Calculated properties

Within r2SCAN, V<sub>4</sub>Ni<sub>15</sub>Cu (No. 123) is found to have a N(E<sub>F</sub>) of 0.64 per eV per atom.
Mg<sub>6</sub>InSn<sub>5</sub> (No. 71) was studied in r2SCAN, where its N(E<sub>F</sub>) equals 0.32 per eV per atom.
Within r2SCAN, MnIr5Ga4 (P4/mmm) is found to have a N(E<sub>F</sub>) of 0.17 per eV per atom.
Within r2SCAN+rVV10, Ba8IrAg2 (C2/m) is found to have a N(E<sub>F</sub>) of 0.66 per eV per atom.
Within r2SCAN, UCuP<sub>2</sub> (No. 139) is found to have a N(E<sub>F</sub>) of 0.65 per eV per atom.
Ta<sub>3</sub>VGe<sub>2</sub>C<sub>2</sub> (No. 156) was studied in r2SCAN, where its N(E<sub>F</sub>) equals 0.35 per eV per atom.
Within r2SCAN, Y<sub>12</sub>Ni<sub>5</sub>Bi (No. 71) is found to have a N(E<sub>F</sub>) of 0.84 per eV per atom.
Within r2SCAN, Ti<sub>6</sub>Nb<sub>2</sub>Pd (No. 2) is found to have a N(E<sub>F</sub>) of 1.23 per eV per atom.